Simulation summary

At the r2SCAN meta-GGA level, a 2D sheet of Sb<sub>2</sub>STe<sub>2</sub> shows an electron affinity of 4.38 eV.
According to HSE06 hybrid DFT, the (11-20) facet of ordered Hg<sub>0.5</sub>Zn<sub>0.5</sub>Se [P3m1] (4.1-Å-thick slab) has an electron affinity of 3.53 eV.
According to GGA-PBEsol, the (11-20) facet of In<sub>2</sub>GaSb<sub>3</sub> [P3m1] (6.8-Å-thick slab) has an electron affinity of 4.54 eV.
According to DFT-LDA, the (0001) facet of alpha-aluminum oxide [R-3c] (6.5-Å-thick slab) has an electron affinity of 2.33 eV. Measurements on Al2O3 (amorphous) find an electron affinity of 3 eV.
According to HSE06 hybrid DFT, a 2D sheet of ordered Bi<sub>2</sub>Se<sub>0.5</sub>Te<sub>2.5</sub> [P2/m] (2 ML) has an electron affinity of 4.46 eV.
At the GGA-PBE level, the (11-20) facet of wurtzite indium arsenide [P6<sub>3</sub>mc] (6.4-Å-thick slab) shows an electron affinity of 4.08 eV. Experiment gives InAs (cubic, F-43m) an electron affinity of 4.9 eV.
At the optB88-vdW level, a 2D sheet of hafnium nitride bromide [Pmmn] (1 monolayer) shows an electron affinity of 4.08 eV.
According to GGA-PBEsol, the (010) facet of SrCaSi [Pnma] (9.8-Å-thick slab) has an electron affinity of 2.58 eV.
At the GGA-PBE level, the (11-20) facet of ordered ZnS<sub>0.5</sub>Te<sub>0.5</sub> [P3m1] (6.1-Å-thick slab) shows an electron affinity of 3.42 eV.
At the HSE06@PBE level, the (110) facet of chalcopyrite zinc tin phosphide (7.9-Å-thick slab) shows an electron affinity of 4.28 eV. As measured, ZnSnP2 (chalcopyrite, I-42d) has an electron affinity of 4.25 eV.
At the PBE+D3(BJ) level, a 2D sheet of antimony triselenide shows an electron affinity of 4.79 eV.
At the GGA-PBE level, a 2D sheet of Sb<sub>8</sub>Se<sub>6</sub>TeS<sub>5</sub> shows an electron affinity of 4.55 eV.
According to GGA-PBEsol, the (10-10) facet of wurtzite magnesium oxide [P6<sub>3</sub>mc] (14.3-Å-thick slab) has an electron affinity of 2.58 eV. Measurements on MgO (Fm-3m) find an electron affinity of 1 eV.
According to GGA-PBE, a 2D sheet of GST124 (remark: doubtful) has an electron affinity of 4.84 eV.
According to GGA-PBE, a 2D sheet of ordered Ge<sub>0.5</sub>Si<sub>0.5</sub>P has an electron affinity of 4.02 eV.
According to WC, the (100) facet of SnSi<sub>2</sub>CGe<sub>2</sub> [Imm2] (3.8-Å-thick slab) has an electron affinity of 4.05 eV.